compound & system & theory & Zr-O Wiberg bond order (bond to the leaving group) & intrinsic atomic orbital charge on the central Zr [e] & intrinsic atomic orbital charge on the leaving O [e] \\
\hline
transition state in the aqueous cleavage of the Zr-O bond of Zr(OH)3-OSi(OH)3 (a cluster model of a silicate of Zr) by water & 3 further explicit waters, in pure water, hydrolysis; at this point: Zr-O breaks & ωB97M-V/SMD//B3LYP-D4 & 0.05 & 1.80 & -0.90 \\